Formula; Symmetry; Theory; Remark; ΔHf [eV/atom]
Ba3Cu6Si2Ge; No. 12; r2SCAN+SOC; doubtful: it includes the strain energy of another functional's geometry; -0.29
Sc4Bi4TeSe3; No. 107; hybrid DFT (HSE06); doubtful: it includes the strain energy of another functional's geometry; -0.95
MgCd3STe3; No. 160; DFT-LDA; doubtful: it includes the strain energy of another functional's geometry; -0.48
Ir-Ag-Pt-Cu compound Ir8AgPtCu2; No. 44; r2SCAN+SOC; -; 0.24